Within HSE06@PBE, the (10-10) surface of trigonal K2PtF6 (potassium hexafluoroplatinate(IV)) (space group #164) (slab thickness = 15.3 Å) is found to have a calculated smallest direct gap of 4.589 eV.

Within DFT (LDA), the (11-20) surface of rhombohedral AgInSSe (space group #160) (slab thickness = 7.7 Å) is found to have a calculated smallest direct gap of 1.085 eV.